First-principles data

gas-phase dissociative ionization e⁻ + tBuCHO → (CH3)2CCHO⁺ + CH3 + 2 e⁻, parent molecule: 2,2-dimethylpropanal by r2SCAN-D4//ωB97X-D3(BJ) => thermochemical threshold at 0 K 11.04 eV